crystal  system  method  remark  energy barrier relative to the adsorbed reactants [eV]  ΔETS (vs. separated reactants) [eV]  reverse barrier from the adsorbed products [eV]  overall activation energy (maximum energy increase from any state to any later state, including desorption) [eV]
α-cristobalite SiO₂(101) surface with 4.9 single silanol groups/nm²  reaction Al-O-H* + LaCp3 → Al-O-La(C5H5)2* + CpH (next cycle's ligand exchange; following O-H* + AlMe3 → O-AlMe2* + CH4 and then O-AlMe2* + H2O → O-AlMe(OH)* + CH4 and then O-AlMe(OH)* + H2O → O-Al(OH)2* + CH4; the grafted Al is bonded to one O and one OH of the surface), computational cell spanning 1.63 nm^2  r2SCAN+rVV10  this method missed its lab check on barriers; the reference surface relaxed to a lower form; the starting fragment isn't quite the equation's  0.47  -1.12  0.64  0.92